Crystal & Space group & System & Method & Result \\
\hline
Pd2Si (palladium silicide) & Fm-3m & Al at the Si position, 1 of 8 replaced & PBEsol & near-Fermi-level density of states (DOS, window half-width ≈ 0.4 eV) 0.420 states/eV per atom \\
Ru5Hf4Y & P4/mmm & (110) surface plane, film thickness 9.1 Å & r2SCAN & surface energy γ 2.38 J m-2 \\